Computed values

We ran DFT (LDA) on a neutral Ba vacancy in matlockite-type BaFCl (P4/nmm) (24-atom cell) and found that its net spin moment of the cell is 2 μB and its largest spin moment on one atom is 0.245 μB.
When a neutral Si vacancy in SnSiO4 (Cmmm) (under +1.5% of biaxial strain in the (010) plane ({110} on the underlying tetragonal axes), 24-atom cell) is calculated with DFT-PBEsol, the net spin moment of the cell is 3.972 μB and the largest spin moment on one atom is 0.478 μB.
When Mn substituting for Al (site 2 of 2) in GaAlN2 (P3m1) (under +2% of biaxial strain in the (0001) plane, 25% Mn) is calculated with DFT-PBE (remark: doubtful: the moment doesn't fit the electron count, so bands are partly filled on this k-mesh), the net spin moment of the cell is 3.812 μB and the largest spin moment on one atom is 3.042 μB.
We ran DFT-PBEsol on a neutral niobium monovacancy in TaNbO5 (Pm, #6) (supercell of 28 atoms) (remark: doubtful: the moment doesn't fit the electron count, so bands are partly filled on this k-mesh) and found that its net spin moment of the cell is 0.558 μB and its largest spin moment on one atom is 0.289 μB.
When zinc replacing boron in a sheet of BN (in-plane biaxial strain ε = +1.6%, substitution fraction 1/16) is calculated with DFT-PBEsol, the net spin moment of the cell is 1 μB and the largest spin moment on one atom is 0.150 μB.
We ran DFT-r2SCAN on Bi substituting for Ge in GeSiO4 (Cmmm) (1 in 4) (remark: doubtful) and found that its net spin moment of the cell is 0.497 μB and its largest spin moment on one atom is 0.107 μB.
When indium replacing magnesium in tetragonal MgH2 (1 out of 16) is calculated with DFT-PBE (remark: doubtful), the net spin moment of the cell is 0.077 μB and the largest spin moment on one atom is 0.015 μB.
When copper replacing magnesium in MgB2TiO6 (R-3, #148) (25% Cu-doped) is calculated with DFT-PBEsol, the net spin moment of the cell is 0.998 μB and the largest spin moment on one atom is 0.639 μB.
When nitrogen replacing oxygen in B6O (R-3m, #166) (12.5% N-doped) is calculated with mBJ, the net spin moment of the cell is 1 μB and the largest spin moment on one atom is 0.454 μB.
We ran LAK on lanthanum replacing barium (20-fold site) in beta-K2SO4-type Ba2SiO4 (1 out of 8) and found that its net spin moment of the cell is 1 μB and its largest spin moment on one atom is 0.430 μB.
When carbon replacing nitrogen (site 1 of 6) in In2AlN3 (P3m1, #156) (1 out of 18) is calculated with DFT (LDA) (remark: doubtful: the moment doesn't fit the electron count, so bands are partly filled on this k-mesh), the net spin moment of the cell is 0.797 μB and the largest spin moment on one atom is 0.298 μB.
When zirconium replacing yttrium in y-Y2Si2O7 (1 out of 8) is calculated with DFT-PBE, the net spin moment of the cell is 1 μB and the largest spin moment on one atom is 0.418 μB.